[r²SCAN] CrNi6Sn (space group P4/mmm): density = 9.25 g/cm³, energy above competing phases = 30 meV/atom, cohesive energy = 4.37 eV/atom, states at Fermi level = 0.80 per eV per atom
[r²SCAN] ZrNb2C2 (space group Immm): density = 7.06 g/cm³, energy above competing phases = 14 meV/atom, cohesive energy = 7.50 eV/atom, states at Fermi level = 0.29 per eV per atom